PBEsol gives a neutral Te-on-Sn antisite defect (TeSn) in SnLa4PTe2 in P2/m, No. 10 (32-atom cell, from the pure elements) a defect formation energy of -1.88 eV.

HSE06 predicts that a neutral vacancy on the Pd sublattice (VPd) (next to 4 Al and 8 Pt) in AlPd3Pt4 in I4/mmm, No. 139 (32-atom cell, from the pure elements) (remark: doubtful: it includes the strain energy of another functional's geometry) has a defect formation energy of 1.06 eV.

PBEsol+D3 predicts that a neutral lattice vacancy (VC) (site 3 of 4) in M-carbon (C) (32-atom cell, from the pure elements) (remark: doubtful: it includes the strain energy of another functional's geometry) has a defect formation energy of 6.09 eV.

rMS-RPBEl gives a neutral Rh interstitial in YRhBC in P4/nmm (32-atom cell, from the pure elements) (remark: doubtful: it includes the strain energy of another functional's geometry) a defect formation energy of 3.15 eV.

LDA gives a neutral vacancy on the W sublattice (VW) (site 3 of 4) in W2SSe3 in Pmm2, No. 25 (24-atom cell, from the pure elements) (remark: doubtful: it includes the strain energy of another functional's geometry) a defect formation energy of 5.59 eV.

HSE06 gives a neutral Ni-on-Pt antisite (next to 1 Ge, 4 Ni, 4 Pt and 4 Si) in Pt2Ni2GeSi in P4mm (24-atom cell, from the pure elements) (remark: doubtful: it includes the strain energy of another functional's geometry) a defect formation energy of 0.80 eV.

LDA predicts that a neutral Al-on-Y antisite defect (AlY) in AlY3O in Pm-3m, No. 221 (40-atom cell, from the pure elements) (remark: doubtful: it includes the strain energy of another functional's geometry) has a defect formation energy of 2.05 eV.

PBEsol gives a neutral vacancy on the Zr sublattice (VZr) in Ta3ZrC4 in I4/mmm, No. 139 (32-atom cell, from the pure elements) (remark: doubtful) a defect formation energy of 5.57 eV.

HSE06 predicts that a neutral vacancy on the Mg sublattice (VMg) (next to 5 Al, 8 Mg and 1 Sr) in Al5Mg7Sr in Cm, No. 8 (26-atom cell, from the pure elements) (remark: doubtful: it includes the strain energy of another functional's geometry) has a defect formation energy of 0.95 eV.

r2SCAN gives a neutral vacancy on the Ag sublattice (VAg) in AgAuPdSc in I-4m2, No. 119 (32-atom cell, from the pure elements) a defect formation energy of 0.90 eV.

r2SCAN+D3(BJ) gives a neutral Si vacancy (next to 3 C) in Si4C3Ge in Pmc21 (32-atom cell, from the pure elements) a defect formation energy of 3.79 eV.

MS-B86bl gives a neutral Te-on-Cd antisite defect (TeCd) (next to 2 Se and 2 Te) in ZnCd4SeTe4 in I-4m2, No. 119 (30-atom cell, from the pure elements) (remark: doubtful: it includes the strain energy of another functional's geometry) a defect formation energy of 2.65 eV.

HSE06 gives a neutral vacancy on the Sr sublattice (VSr) (11-fold site) in BaSi2-type strontium digermanide (24-atom cell, Ge-rich) a defect formation energy of 2.57 eV.

PBEsol predicts that a neutral vacancy on the P sublattice (VP) in Ga4PAs2Sb in Amm2, No. 38 (32-atom cell, from the pure elements) has a defect formation energy of 3.28 eV.

r2SCAN predicts that a neutral vacancy on the Au sublattice (VAu) (site 6 of 7) in InAu14Pd in Amm2, No. 38 (32-atom cell, from the pure elements) has a defect formation energy of 0.45 eV.

HSE06 predicts that a neutral vacancy on the Zn sublattice (VZn) in ZnRh3W2 in P4/mmm, No. 123 (24-atom cell, from the pure elements) (remark: doubtful: it includes the strain energy of another functional's geometry) has a defect formation energy of 2.82 eV.

PET-OMAD-S (machine-learned potential) predicts that a neutral vacancy on the Pd sublattice (VPd) (8-fold site) in Pd4Ti3 in R-3, No. 148 (28-atom cell, Ti-rich) has a defect formation energy of 0.66 eV.

PBEsol predicts that a neutral vacancy on the Ga sublattice (VGa) (9-fold site) in Ga5RhZr3 in P31m, No. 157 (27-atom cell, from the pure elements) has a defect formation energy of 1.74 eV.

SevenNet-0 (machine-learned potential) gives a neutral Si-on-Cu antisite in ScRhCuSi2 in I-4m2 (25-atom cell, from the pure elements) a defect formation energy of 0.38 eV.

SevenNet-0 (machine-learned potential) gives a neutral vacancy on the Pd sublattice (VPd) (14-fold site) in Sn4Ag2Ni3Pd3 in P2/m, No. 10 (24-atom cell, from the pure elements) a defect formation energy of 0.71 eV.

vdW-DF-cx gives a neutral Se vacancy in Pb2SSe in P4/nmm (32-atom cell, from the pure elements) (remark: doubtful: it includes the strain energy of another functional's geometry) a defect formation energy of 2.36 eV.

SevenNet-0 (machine-learned potential) gives a neutral vacancy on the Cu sublattice (VCu) in SnCuPd2 in P4/mmm, No. 123 (32-atom cell, from the pure elements) a defect formation energy of 0.18 eV.

SevenNet-0 (machine-learned potential) predicts that a neutral vacancy on the Cu sublattice (VCu) (next to 1 Au, 1 Cu and 6 Sn) in Sn6Cu3Au2Co in P3m1, No. 156 (36-atom cell, from the pure elements) has a defect formation energy of 0.20 eV.

PBEsol predicts that a neutral Ba vacancy (3-fold site) in Ba4N2HBr in R-3m (32-atom cell, from the pure elements) has a defect formation energy of 4.01 eV.